formula; symmetry; theory; Bethe–Salpeter N 1s photoabsorption cross section at the lowest-energy peak [Mb]
(NH4)2TiF6; P-3m1; the Bethe-Salpeter equation for an X-ray absorption spectrum (on r²SCAN's bands); 9.04